When a single ruthenium impurity atom in Ti3P-type Ta₃Si is calculated with DFT-r2SCAN, the solution energy of Ru on the Ta site is -0.04 eV, the E_sol(Ru_Ta) at the solubility limit is 0.93 eV, the Ru_Ta defect relaxation volume ΔV_rel is -4.9 Å^3 and the Ru_Ta–vacancy binding energy is 0.27 eV.